HSE06 ΔSCF on r²SCAN+rVV10 geometries gives a surface Si atom (bonded to H and 2 Si, and to Cl of the adsorbate; level with the adsorbate-free surface's top heavy atom) beside reacted InCl3 (inserted into a surface Si-Si bond) on Si(100)-(2×1), with one H on each dimer atom (coverage 0.85 per nm²) (remark: its lab check passed, but had no case like this; other products may be lower) a Si 2p3/2 BE (vs. E_vac of the adsorbate-free surface, one-point calibration to experiment) of 105.24 eV and a Si 2p3/2 core-level shift with respect to the substrate line of 1.33 eV. r²SCAN ΔSCF on r²SCAN+rVV10 geometries predicts that a Si atom (in C2H6NSi; bonded to H, N and C, and to O of the surface) of the adsorbed product of the step O-SiH(NMe2)2* → O-SiH(NMeCH2)* + HNMe2 (earlier: SiH(NMe2)3 binds at O-H and loses NMe2 as HNMe2) on amorphous SiO2 with 4.1 OH per nm² (coverage 0.69 per nm²) (remark: its lab check passed, but had no case like this; one small patch, and a learned potential made the glass; the surface is metastable, as it has a lower form; the product may have lower forms) has a Si 2p3/2 BE (vs. E_vac of the adsorbate-free surface, one-point calibration to experiment) of 107.70 eV, a Si 2p3/2 core-level shift with respect to the substrate line of -1.16 eV, an initial-state component of the Si 2p3/2 binding energy shift with respect to the substrate line of -1.02 eV and a final-state contribution to the Si 2p3/2 core-level shift relative to the substrate peak of -0.14 eV.